{"compound": "rutile GeO2", "space_group": "P42/mnm", "system": "Cr on Ge's site, charge +1, spin 1/2, about D2h symmetry, nucleus: Cr with 6 O at 1.84 to 1.88 Å, part of the defect and with the most spin", "method": "HSE06", "remark": "transition-metal guests' couplings missed their lab check; the orbital term is left out, and may be large", "⁵³Cr principal hyperfine coupling constant (smallest in magnitude) [MHz]": -0.24, "intermediate-magnitude principal value of the ⁵³Cr hyperfine tensor [MHz]": 9.95, "strongest principal component of the chromium-53 hyperfine interaction [MHz]": 79.5, "core-polarization contribution to the ⁵³Cr isotropic hyperfine constant [MHz]": 75.2}
{"compound": "α-aluminum(III) oxide", "system": "Cr atom occupying an Al lattice site (Cr_Al), charge +1, spin 1, about C1 symmetry, nucleus: Cr with 6 O at 1.84 to 1.96 Å, part of the defect and with the most spin", "method": "HSE06", "remark": "transition-metal guests' couplings missed their lab check; the orbital term is left out, and may be large", "⁵³Cr principal hyperfine coupling constant (smallest in magnitude) [MHz]": 13.4, "intermediate-magnitude principal value of the ⁵³Cr hyperfine tensor [MHz]": 23.1, "strongest principal component of the chromium-53 hyperfine interaction [MHz]": 48.5, "core-polarization contribution to the ⁵³Cr isotropic hyperfine constant [MHz]": 55.9}